First-principles data

DD-RSH-CAM run on boron nitride (F-43m), Co_{B} defect finished: shortest Co–N bond length, q = -1 = 1.82 angstrom, Δr(Co) from the lattice site, q = -1 = 0.00 angstrom
DD-RSH-CAM run on ordered Sc0.125Al0.875N (Cm), Co_{Al} defect, chemically ordered alloy, 2a site, 4 N neighbors, mean bond length 1.91 Å finished: shortest Co–N bond length, q = +4 = 1.82 angstrom, Δr(Co) from the lattice site, q = +4 = 0.81 angstrom, shortest Co–N bond length, q = +1 = 1.89 angstrom, Δr(Co) from the lattice site, q = +1 = 0.51 angstrom, shortest Co–N bond length, q = 0 = 1.92 angstrom, Δr(Co) from the lattice site, q = 0 = 0.02 angstrom
r2SCAN run on Al3YN4 (Cm), Co_{Y} defect, alloy with ordered site occupancies (remark: this charge state isn't settled) finished: shortest Co–N bond length, q = +1 = 1.82 angstrom, Δr(Co) from the lattice site, q = +1 = 0.03 angstrom
DD-RSH-CAM run on ordered Ga0.125Al0.875N (Cm), Co_{Ga} defect, alloy with ordered site occupancies finished: shortest Co–N bond length, q = +1 = 1.88 angstrom, Δr(Co) from the lattice site, q = +1 = 0.02 angstrom, shortest Co–N bond length, q = 0 = 1.93 angstrom, Δr(Co) from the lattice site, q = 0 = 0.03 angstrom, shortest Co–N bond length, q = -1 = 2.03 angstrom, Δr(Co) from the lattice site, q = -1 = 0.00 angstrom